DFT results

single N-for-O substitution in amorphous-phase InGaZnO₄, O site whose first coordination shell was Zn at 1.92, 1.95 and 2.22 Å plus In at 2.09 Å | r2SCAN (remark: a learned potential made the glass; not checked against measurements, and a related check on crystals missed; a single hole may be bound too weakly; one site in one model) | transition level below conduction band (+1/0) 0.92 eV | transition level below conduction band (0/-1) 0.24 eV | transition level above valence band (+1/0) 0.52 eV | transition level above valence band (0/-1) 1.21 eV
O_i in a-In-Ga-O (In:Ga = 1:2), site optimized at q = 0 to a peroxide unit, with Ga neighbors 1.91 and 1.94 Å from one O and 1.99 and 2.03 Å from the other | HISS (remark: a learned potential made the glass; not checked against measurements, and a related check on crystals missed; one site in one model) | transition level below conduction band (0/-2) 1.40 eV | transition level above valence band (0/-2) 2.55 eV
an O vacancy in amorphous In-Zn oxide (In:Zn = 1:3), mean over samples | DD-PBE0 (remark: a learned potential made the glass; not checked against measurements; some of its traps are shallow in r2SCAN, and may ionise in a larger cell) | transition level below conduction band (+2/0, between each charge's most stable site) -0.04 eV
O-site F in amorphous Ga-Zn mixed oxide ([Ga]:[Zn] = 1:1), on a host O site, original nearest neighbours Ga (1.84 Å), Ga (1.89 Å) and Zn (1.91 Å) | r2SCAN (remark: a learned potential made the glass; not checked against measurements; one site in one model; includes a lasting rearrangement of the glass) | transition level below conduction band (+1/-1) -0.32 eV
vacant O site in amorphous In–Ga–Zn oxide (In:Ga:Zn = 10:1:1), N = 177 atoms, sample 4 | HSE06 (relaxed in HSE06) (remark: a learned potential made the glass; not checked against measurements; the RPA puts such levels lower in energy) | transition level below conduction band (+2/0, between each charge's most stable site) -0.59 eV
interstitial O in amorphous In-Ga-Zn oxide (In:Ga:Zn = 4:1:1), at a site where it rests at charge 0 as a peroxide ion, with O bonded to Zn at 2.04 Å, In at 2.20 Å, In at 2.46 Å, and O bonded to In at 2.10 Å, In at 2.35 Å | r2SCAN (remark: a learned potential made the glass; not checked against measurements, and a related check on crystals missed; a single hole may be bound too weakly; one site in one model) | transition level below conduction band (0/-1) 0.30 eV | transition level below conduction band (-1/-2) 0.87 eV | transition level above valence band (0/-1) 0.75 eV | transition level above valence band (-1/-2) 0.17 eV
N on O's site in amorphous In-Ga oxide (In:Ga = 2:1), at an O site originally bonded to Ga at 1.92 Å, Ga at 1.93 Å, In at 2.12 Å, In at 2.17 Å | HISS (remark: a learned potential made the glass; not checked against measurements, and a related check on crystals missed; one site in one model) | transition level below conduction band (+1/-1) 1.28 eV | transition level above valence band (+1/-1) 2.19 eV
O-site N in amorphous In-Zn mixed oxide ([In]:[Zn] = 5:1), O site, original bond lengths 1.90 Å (Zn), 2.09 Å (In), 2.22 Å (In) | r2SCAN (remark: a learned potential made the glass; not checked against measurements, and a related check on crystals missed; a single hole may be bound too weakly; one site in one model; in a larger cell the conduction band may take its electrons) | transition level below conduction band (+1/0) -0.26 eV | transition level above valence band (+1/0) 1.29 eV
O_i in a-Ga-Zn-O (Ga:Zn = 2:1), at a site where it rests at charge 0 as a peroxide ion, with O bonded to Ga at 1.89 Å, Zn at 2.10 Å, and O bonded to Ga at 1.95 Å, Zn at 2.16 Å, Zn at 2.22 Å | HISS (remark: a learned potential made the glass; not checked against measurements, and a related check on crystals missed; a single hole may be bound too weakly; one site in one model; includes a lasting rearrangement of the glass) | transition level below conduction band (0/-1) 1.69 eV | transition level below conduction band (-1/-2) 2.43 eV | transition level above valence band (0/-1) 2.55 eV | transition level above valence band (-1/-2) 1.81 eV
fluorine incorporated in place of oxygen in an amorphous oxide of In, Ga and Zn in the atomic ratio 2:3:1, O site, original bond lengths 1.87 Å (Ga), 2.12 Å (In), 2.14 Å (In) | HSE06 (relaxed in HSE06) (remark: a learned potential made the glass; not checked against measurements; one site in one model; includes a lasting rearrangement of the glass) | transition level below conduction band (+1/-1) -0.21 eV
O₂ as a molecular interstitial in an amorphous Ga₂O₃ matrix, at a void-edge site hosting molecular O₂ (S = 1) at q = 0, neither O coordinated to a metal | r2SCAN (remark: a learned potential made the glass; not checked against measurements, and a related check on crystals missed; one site in one model) | transition level below conduction band (0/-2) 1.05 eV | transition level below conduction band (0/-1) 0.81 eV | transition level below conduction band (-1/-2) 1.29 eV
fluorine incorporated in place of oxygen in an amorphous oxide of In, Ga and Zn in the atomic ratio 3:1:2, at the oxygen site with four indium nearest neighbours at 2.10, 2.18, 2.21 and 2.27 Å prior to defect formation | HSE06 (relaxed in HSE06) (remark: a learned potential made the glass; not checked against measurements; one site in one model; includes a lasting rearrangement of the glass) | transition level below conduction band (+1/-1) -1.30 eV
V_O defect in amorphous In₂O₃, N = 180 atoms, sample 3 | HISS (remark: a learned potential made the glass; not checked against measurements) | transition level below conduction band (+2/0, between each charge's most stable site) -0.33 eV
hydrogen interstitial defect in amorphous In-Ga-Zn oxide of metal composition In:Ga:Zn = 1:1:4, N = 156 atoms, sample 3 | r2SCAN (remark: a learned potential made the glass; not checked against measurements; the RPA puts such levels lower in energy) | transition level below conduction band (+1/-1, between each charge's most stable site, counting only the hydride at -1) -0.99 eV
O_i in a-In-Zn-O (In:Zn = 1:5), site where the 0 charge state forms a peroxide anion, one O coordinated to three Zn at 1.99, 2.01 and 2.30 Å, the other to two Zn at 1.96 and 2.05 Å | r2SCAN (remark: a learned potential made the glass; not checked against measurements, and a related check on crystals missed; a single hole may be bound too weakly; one site in one model; in a larger cell the conduction band may take its electrons) | transition level below conduction band (-1/-2) 0.35 eV | transition level above valence band (-1/-2) 0.51 eV
N on O's site in amorphous In-Ga-Zn oxide (In:Ga:Zn = 1:1:2), at an O site originally bonded to Zn at 1.96 Å, Zn at 1.97 Å, Zn at 2.12 Å, In at 2.17 Å | r2SCAN (remark: a learned potential made the glass; not checked against measurements, and a related check on crystals missed; a single hole may be bound too weakly; one site in one model; the holes would rather be in the valence band) | transition level below conduction band (+1/0) 1.43 eV | transition level above valence band (+1/0) -0.15 eV
O_i in a-In-Ga-O (In:Ga = 1:5), site optimized at q = 0 to a peroxide unit, with Ga neighbors 1.93 and 2.01 Å from one O and 1.94 and 2.18 Å from the other | HSE06 (relaxed in HSE06) (remark: a learned potential made the glass; not checked against measurements, and a related check on crystals missed; one site in one model) | transition level below conduction band (0/-1) 0.94 eV | transition level below conduction band (-1/-2) 1.93 eV | transition level above valence band (0/-2) 1.78 eV | transition level above valence band (0/-1) 2.28 eV | transition level above valence band (-1/-2) 1.28 eV
interstitial O in amorphous Ga-Zn oxide (Ga:Zn = 5:1), at a site where it rests at charge 0 as a peroxide ion, with O bonded to Ga at 1.94 Å, Ga at 2.03 Å, and O bonded to Ga at 1.91 Å, Ga at 2.08 Å | r2SCAN (remark: a learned potential made the glass; not checked against measurements, and a related check on crystals missed; the RPA puts such levels lower in energy; one site in one model) | transition level below conduction band (0/-2) 1.58 eV
oxygen interstitial defect in amorphous In-Ga-Zn oxide of metal composition In:Ga:Zn = 1:2:1, at a site where it rests at charge 0 as a peroxide ion, with O bonded to Zn at 2.04 Å, Zn at 2.04 Å, Zn at 2.05 Å, and O bonded to Ga at 2.01 Å, In at 2.20 Å | HSE06 (relaxed in HSE06) (remark: a learned potential made the glass; not checked against measurements, and a related check on crystals missed; one site in one model) | transition level below conduction band (0/-1) 0.64 eV | transition level above valence band (0/-1) 2.11 eV
interstitial H in amorphous In-Ga-Zn oxide (In:Ga:Zn = 5:1:3), 168-atom sample no. 3 | HSE06 (remark: a learned potential made the glass; not checked against measurements; the RPA puts such levels lower in energy) | transition level below conduction band (+1/-1, between each charge's most stable site, counting only the hydride at -1) -1.31 eV
O-site F in amorphous Ga-Zn mixed oxide ([Ga]:[Zn] = 1:2), first shell of the O site before the defect is introduced: Ga at 1.89 Å, Zn at 1.96, 2.01 and 2.02 Å | HISS (remark: a learned potential made the glass; not checked against measurements; one site in one model; the ion has left its site, so it's more like an interstitial near a neutral vacancy) | transition level below conduction band (+1/-1) -0.24 eV
nitrogen incorporated in place of oxygen in an amorphous oxide of In, Ga and Zn in the atomic ratio 1:3:2, at the oxygen site whose three bonds to gallium measured 1.85, 1.87 and 1.89 Å before defect formation | HSE06 (remark: a learned potential made the glass; not checked against measurements, and a related check on crystals missed; a single hole may be bound too weakly; one site in one model) | transition level below conduction band (+1/0) 1.37 eV | transition level below conduction band (0/-1) 1.40 eV | transition level above valence band (+1/0) 1.36 eV | transition level above valence band (0/-1) 1.32 eV
interstitial O in amorphous In-Ga-Zn oxide (In:Ga:Zn = 5:1:6), at a site where it rests at charge 0 as a peroxide ion, with O bonded to Zn at 2.05 Å, Zn at 2.16 Å, In at 2.22 Å, and O bonded to Zn at 1.94 Å, Zn at 2.24 Å, In at 2.32 Å, Zn at 2.46 Å | r2SCAN (remark: a learned potential made the glass; not checked against measurements, and a related check on crystals missed; a single hole may be bound too weakly; one site in one model) | transition level below conduction band (0/-1) 0.25 eV | transition level below conduction band (-1/-2) 0.82 eV | transition level above valence band (0/-1) 0.77 eV | transition level above valence band (-1/-2) 0.20 eV
bismuth on the nitrogen site in freestanding monolayer h-BN | r2SCAN+rVV10 + SOC (remark: the conduction band edge is a weakly bound state; such values missed their lab check) | transition level below conduction band (+1/0) 5.10 eV | transition level below conduction band (0/-1) 0.42 eV